Simulation summary

Formula  Symmetry  Case  Theory  Remark  Result
SiC  F-43m  B_i at the Si-terminated core of the 90° Shockley partial, Burgers vector 1/6⟨112⟩, line along ⟨110⟩, glide plane (111), core structure: glide set, with the double-period reconstruction, one defect per 12.3 Å of line  dielectric-dependent r²SCAN hybrid on r²SCAN geometries  the same calculation in r2SCAN missed its lab check in Si  binding energy to the dislocation (positive = attractive) for a mid-gap Fermi level, charge state +1 at the core and +3 in the bulk 2.83 eV
GaAs  F-43m  Cu replacing Ga at the As-core Frank partial of vacancy type, b = 1/3⟨111⟩, ξ = ⟨110⟩, SF plane (111), best core geometry from the search, supercell length 16.0 Å per defect along the line  HSE06 on r²SCAN geometries  the same calculation in r2SCAN missed its lab check in Si  binding energy to the dislocation (positive = attractive) for a mid-gap Fermi level, charge state 0 at the core and -2 in the bulk 1.09 eV; binding energy to the dislocation in charge state 0 (positive = attractive) 1.85 eV; binding energy to the dislocation in charge state -2 (positive = attractive) 0.72 eV
Au  Fm-3m  substitutional Fe (Au site) at the 1/2⟨110⟩ dislocation of 60° character, slip vector 1/2⟨110⟩ on (111), line sense along ⟨110⟩, one defect per 8.7 Å of dislocation length  DFT (PBEsol)  the same calculation in r2SCAN missed its lab check in other metals  Eb to the dislocation, positive if attractive 0.08 eV
GaN  P63mc  zinc on the gallium sublattice at a threading screw dislocation with b = [0001], b = [0001], line direction [0001], lowest-energy core found, one defect every 10.4 Å along the line  r2SCAN meta-GGA  this method missed its lab check in Si  binding energy to the dislocation (positive = attractive) for a mid-gap Fermi level, charge state +1 at the core and -1 in the bulk 1.06 eV; binding energy to the dislocation in charge state +1 (positive = attractive) 3.27 eV; binding energy to the dislocation in charge state 0 (positive = attractive) 1.87 eV; binding energy to the dislocation in charge state -1 (positive = attractive) 0.70 eV
Ge  Fd-3m  interstitial Co at the full screw dislocation core, Burgers vector 1/2⟨110⟩, line along ⟨110⟩, core structure: glide set, reconstructed with a double period, one defect per 16.1 Å of line  HSE06 on r²SCAN geometries  the same calculation in r2SCAN missed its lab check in Si; an electronic state is unsure  Eb to the dislocation (Eb > 0 attractive), EF − E_VBM = 0.17 eV 0.10 eV; Eb to the dislocation (Eb > 0 attractive), EF − E_VBM = 0.42 eV 0.26 eV
Si  Fd-3m  interstitial Ti at the 90° Shockley partial, Burgers vector 1/6⟨112⟩, line along ⟨110⟩, glide plane (111), core structure: glide set, with the single-period reconstruction, one defect per 15.4 Å of line  r2SCAN meta-GGA  this method missed its lab check; the clean core has a lower form, which was corrected for  Eb to the dislocation (Eb > 0 attractive), EF − E_VBM = 0.08 eV 0.36 eV; Eb to the dislocation (Eb > 0 attractive), EF − E_VBM = 0.59 eV 0.51 eV
InP  F-43m  O on P's site at the In core of the 30° Shockley partial, Burgers vector 1/6⟨112⟩, line along ⟨110⟩, glide plane (111), core structure: glide set, with its core atoms paired along the line, one defect per 16.7 Å of line  r2SCAN meta-GGA  this method missed its lab check in Si; includes the potential of a charged line, which depends on the cell  Eb to the dislocation (Eb > 0 attractive), EF − E_VBM = 0.56 eV 0.77 eV; Eb to the dislocation (Eb > 0 attractive), EF − E_VBM = 1.01 eV 0.62 eV